Simulation summary

Crystal, Symmetry, System, Method, Remark, Result
cubic yttrium oxide, -, "Sb substitutional on Y, Y site with O coordination number 6 and average bond distance 2.28 Å, supercell moment 0 μB for charge 0, 1 μB for charge -1, metastable atomic arrangement for charge -1", HSE06 + one-dimensional multiphonon theory, "one charge is never the lowest (negative U); the carrier changes its orbital on the way; from an extrapolated curve; other routes probably dominate; such values missed their lab check badly, and real capture can be far faster", "electron capture cross section by direct multiphonon emission at 300 K for the defect in charge state 0 3.9e-19 cm²; electron capture cross section by direct multiphonon emission at 150 K for the defect in charge state 0 1.1e-20 cm²; electron capture cross section by direct multiphonon emission at 450 K for the defect in charge state 0 1.6e-18 cm²; electron capture coefficient C_n at 300 K by direct multiphonon capture, initial charge state 0 6.3e-12 cm³/s; local Arrhenius activation energy of the electron-capture cross-section σ_n at about 300 K, trap charge 0 before capture 0.11 eV"
BN, F-43m, "Fe on B's site, net spin 0 μB at charge +1 and 1 μB at charge 0, in a metastable form at charge 0", DD-r2SCAN + one-dimensional multiphonon theory with HSE06 coupling, "a lower electronic state was found; other routes probably dominate; such values missed their lab check badly, and real capture can be far faster", "direct non-radiative multiphonon capture cross-section for holes at 300 K, defect initially in charge state 0 7.4e-21 cm²"
β-gallium oxide, C2/m, "Zn substitutional on Ga, Ga site with O coordination number 4 and average bond distance 1.84 Å, supercell moment 2 μB for charge +1, 1 μB for charge 0, metastable atomic arrangement for charge 0", HSE06 + one-dimensional multiphonon theory, "the carrier changes its orbital on the way; the host also self-traps holes; from an extrapolated curve; such values missed their lab check badly, and real capture can be far faster", "direct non-radiative multiphonon capture cross-section for holes at 300 K, defect initially in charge state 0 1.5e-15 cm²; direct non-radiative multiphonon capture cross-section for holes at 150 K, defect initially in charge state 0 2e-15 cm²; direct non-radiative multiphonon capture cross-section for holes at 450 K, defect initially in charge state 0 1.3e-15 cm²; hole capture coefficient C_p at 300 K by direct multiphonon capture, initial charge state 0 9.2e-09 cm³/s; E_a(σ_p) near 300 K, q = 0 before capture -0.01 eV"
4H-silicon carbide, -, "complex formed by a missing C atom and a P substitutional on C, hexagonal and quasi-cubic C sites, net spin 1 μB at charge +2 and 0 μB at charge +1, metastable configuration at charge +2", DD-r2SCAN + one-dimensional multiphonon theory with HSE06 coupling, "such values missed their lab check badly, and real capture can be far faster", "direct non-radiative multiphonon capture cross-section for holes at 300 K, defect initially in charge state +1 3.4e-18 cm²"
rutile GeO2, P42/mnm, "Fe on Ge's site, net spin 3 μB at charge +1 and 2 μB at charge 0", DD-r2SCAN + one-dimensional multiphonon theory with HSE06 coupling, "other routes probably dominate; such values missed their lab check badly, and real capture can be far faster", "direct non-radiative multiphonon capture cross-section for holes at 300 K, defect initially in charge state 0 1.3e-21 cm²"
IGZO, P2/m, "complex formed by a missing Ga atom and a W substitutional on In, with an ordered cation distribution, In sublattice site surrounded by 6 O at 2.19 Å on average, net spin moment 2 μB when the charge is +2 and 1 μB when it is +1", r2SCAN + one-dimensional multiphonon theory with HSE06 coupling, "one charge would lose its carrier to a band; other routes probably dominate; such values missed their lab check badly, and real capture can be far faster", electron capture cross section by direct multiphonon emission at 300 K for the defect in charge state +2 7e-24 cm²
wurtzite aluminum nitride, P6_3mc, "complex formed by a H interstitial and a B substitutional on Al, total magnetic moment 0 μB for q = +1 and 1 μB for q = 0", HISS + one-dimensional multiphonon theory with HSE06 coupling, "one charge is never the lowest (negative U); other routes probably dominate; such values missed their lab check badly, and real capture can be far faster", electron capture cross section by direct multiphonon emission at 300 K for the defect in charge state +1 1.8e-16 cm²
m-hafnium oxide, -, "complex formed by a missing O atom and a W substitutional on Hf, O site with Hf coordination number 4 and average bond distance 2.20 Å, supercell moment 2 μB for charge +2, 1 μB for charge +1, metastable atomic arrangement for charge +2", r2SCAN + one-dimensional multiphonon theory with HSE06 coupling, "the host also self-traps holes; such values missed their lab check badly, and real capture can be far faster", "direct non-radiative multiphonon capture cross-section for holes at 300 K, defect initially in charge state +1 1.4e-23 cm²"
zinc-blende gallium antimonide, -, "missing Ga atom, total magnetic moment 1 μB for q = -2 and 0 μB for q = -3", r2SCAN + one-dimensional multiphonon theory with HSE06 coupling, "depends on the cell's size; from an extrapolated curve; other routes probably dominate; such values missed their lab check badly, and real capture can be far faster", "direct non-radiative multiphonon capture cross-section for holes at 300 K, defect initially in charge state -3 6.3e-22 cm²"
zinc-blende gallium arsenide, -, "Mo interstitial, total magnetic moment 2 μB for q = +2 and 1 μB for q = +1", r2SCAN + one-dimensional multiphonon theory with HSE06 coupling, "from an extrapolated curve; other routes probably dominate; such values missed their lab check badly, and real capture can be far faster", electron capture cross section by direct multiphonon emission at 300 K for the defect in charge state +2 3.7e-23 cm²
wurtzite gallium nitride, P6_3mc, "complex formed by the Ga self-interstitial and a P substitutional on N, total magnetic moment 1 μB for q = +2 and 0 μB for q = +1", r2SCAN + one-dimensional multiphonon theory with HSE06 coupling, "one charge is never the lowest (negative U); depends on where the coupling is taken; such values missed their lab check badly, and real capture can be far faster", "direct non-radiative multiphonon capture cross-section for holes at 300 K, defect initially in charge state +1 3.8e-18 cm²"
c-indium oxide, -, "N substitutional on O, total magnetic moment 1 μB for q = 0 and 0 μB for q = -1", r2SCAN + one-dimensional multiphonon theory with HSE06 coupling, "depends on where the coupling is taken; such values missed their lab check badly, and real capture can be far faster", electron capture cross section by direct multiphonon emission at 300 K for the defect in charge state 0 8.7e-21 cm²
rutile (titanium dioxide), -, "Re substitutional on Ti, M_tot = 2 μ_B at q = +1, M_tot = 3 μ_B at q = 0, metastable state at q = +1", r2SCAN + one-dimensional multiphonon theory with HSE06 coupling, "depends on the cell's size; the host also self-traps holes; from an extrapolated curve; such values missed their lab check badly, and real capture can be far faster", "direct non-radiative multiphonon capture cross-section for holes at 300 K, defect initially in charge state 0 7e-20 cm²"
alpha-quartz silica, P3_221, "complex formed by a C substitutional on O and an As substitutional on Si, total magnetic moment 0 μB for q = +1 and 1 μB for q = 0", HISS + one-dimensional multiphonon theory with HSE06 coupling, "it has rearranged away from the named sites; the same atoms are lower as another defect; depends on where the coupling is taken; such values missed their lab check badly, and real capture can be far faster", "direct non-radiative multiphonon capture cross-section for holes at 300 K, defect initially in charge state 0 2.5e-23 cm²"
alpha-alumina, -, "Na substitutional on Al, M_tot = 2 μ_B at q = +2, M_tot = 3 μ_B at q = +1, metastable state at q = +1", DD-r2SCAN + one-dimensional multiphonon theory with HSE06 coupling, "the spin is unsure; a lower electronic state was found; the carrier changes its orbital on the way; from an extrapolated curve; other routes probably dominate; such values missed their lab check badly, and real capture can be far faster", electron capture cross section by direct multiphonon emission at 300 K for the defect in charge state +2 3.6e-19 cm²
wurtzite ZnO, P63mc, "In on Zn's site next to a vacancy of Zn, net spin 1 μB at charge 0 and 0 μB at charge -1", HSE06 + one-dimensional multiphonon theory, "such values missed their lab check badly, and real capture can be far faster", "electron capture cross section by direct multiphonon emission at 300 K for the defect in charge state 0 1.2e-18 cm²; electron capture cross section by direct multiphonon emission at 150 K for the defect in charge state 0 2.8e-19 cm²; electron capture cross section by direct multiphonon emission at 450 K for the defect in charge state 0 3.1e-18 cm²; electron capture coefficient C_n at 300 K by direct multiphonon capture, initial charge state 0 2.7e-11 cm³/s; local Arrhenius activation energy of the electron-capture cross-section σ_n at about 300 K, trap charge 0 before capture 0.06 eV"
HZO, Pc, "complex formed by a H interstitial and a missing O atom, 1Hf+2Zr-coordinated O site (mean 2.11 Å), net spin polarization 1 μB in the -2 charge state and 0 μB in the -3 charge state", r2SCAN + one-dimensional multiphonon theory with HSE06 coupling, "one charge would lose its carrier to a band; such values missed their lab check badly, and real capture can be far faster", electron capture cross section by direct multiphonon emission at 300 K for the defect in charge state -2 1.2e-23 cm²
cubic gallium phosphide, -, "Os substitutional on Ga, total magnetic moment 2 μB for q = -1 and 3 μB for q = -2", HSE06 + one-dimensional multiphonon theory, "the spin is unsure; such values missed their lab check badly, and real capture can be far faster", "electron capture cross section by direct multiphonon emission at 300 K for the defect in charge state -1 5.2e-17 cm²; electron capture cross section by direct multiphonon emission at 150 K for the defect in charge state -1 1.1e-17 cm²; electron capture cross section by direct multiphonon emission at 450 K for the defect in charge state -1 1e-16 cm²; electron capture coefficient C_n at 300 K by direct multiphonon capture, initial charge state -1 9.8e-10 cm³/s; local Arrhenius activation energy of the electron-capture cross-section σ_n at about 300 K, trap charge -1 before capture 0.05 eV"
diamond cubic silicon, Fd-3m, "complex formed by a substitutional Bi atom and a substitutional Bi atom, total magnetic moment 1 μB for q = +1 and 0 μB for q = 0", HSE06 + one-dimensional multiphonon theory, "one charge is never the lowest (negative U); it has rearranged away from the named sites; the pair isn't bound at some charges; one vibration describes it poorly; from an extrapolated curve; near or past the s-wave limit, so it only shows fast capture; such values missed their lab check badly, and real capture can be far faster", "electron capture cross section by direct multiphonon emission at 300 K for the defect in charge state +1 4.5e-12 cm²; electron capture cross section by direct multiphonon emission at 150 K for the defect in charge state +1 1.2e-11 cm²; electron capture cross section by direct multiphonon emission at 450 K for the defect in charge state +1 2.4e-12 cm²; electron capture coefficient C_n at 300 K by direct multiphonon capture, initial charge state +1 9.3e-05 cm³/s; local Arrhenius activation energy of the electron-capture cross-section σ_n at about 300 K, trap charge +1 before capture -0.04 eV"
rhombohedral perovskite lanthanum aluminate, -, "N substitutional on O, total magnetic moment 1 μB for q = +4 and 0 μB for q = +3", HISS + one-dimensional multiphonon theory with HSE06 coupling, "it has rearranged away from the named sites; the repulsion is overstated; such values missed their lab check badly, and real capture can be far faster", "direct non-radiative multiphonon capture cross-section for holes at 300 K, defect initially in charge state +3 2.5e-20 cm²"
rutile tin dioxide, -, "Ru substitutional on Sn, total magnetic moment 3 μB for q = +1 and 2 μB for q = 0", DD-r2SCAN + one-dimensional multiphonon theory with HSE06 coupling, "other routes probably dominate; depends on where the coupling is taken; such values missed their lab check badly, and real capture can be far faster", "direct non-radiative multiphonon capture cross-section for holes at 300 K, defect initially in charge state 0 8.9e-22 cm²"
ZrSiO4, I41/amd, "P on Si's site, net spin 1 μB at charge -2 and 0 μB at charge -3, in a metastable form at charge -2", r2SCAN + one-dimensional multiphonon theory with HSE06 coupling, "it has rearranged away from the named sites; one charge is never the lowest (negative U); the repulsion is overstated; such values missed their lab check badly, and real capture can be far faster", electron capture cross section by direct multiphonon emission at 300 K for the defect in charge state -2 1.2e-22 cm²
zinc-blende ZnS, F-43m, "S antisite on the Zn site, total magnetic moment 0 μB for q = +2 and 1 μB for q = +1", HISS + one-dimensional multiphonon theory with HSE06 coupling, "the spin is unsure; a lower electronic state was found; depends on where the coupling is taken; such values missed their lab check badly, and real capture can be far faster", "direct non-radiative multiphonon capture cross-section for holes at 300 K, defect initially in charge state +1 1.4e-17 cm²"
Cu2O, Pn-3m, "vacancy of Cu, net spin 1 μB at charge 0 and 0 μB at charge -1, in a metastable form at charge 0", HSE06 + one-dimensional multiphonon theory, "from an extrapolated curve; other routes probably dominate; such values missed their lab check badly, and real capture can be far faster", "direct non-radiative multiphonon capture cross-section for holes at 300 K, defect initially in charge state -1 2e-15 cm²; direct non-radiative multiphonon capture cross-section for holes at 150 K, defect initially in charge state -1 1.6e-15 cm²; direct non-radiative multiphonon capture cross-section for holes at 450 K, defect initially in charge state -1 2.9e-15 cm²; hole capture coefficient C_p at 300 K by direct multiphonon capture, initial charge state -1 1.7e-08 cm³/s; E_a(σ_p) near 300 K, q = -1 before capture 0.02 eV"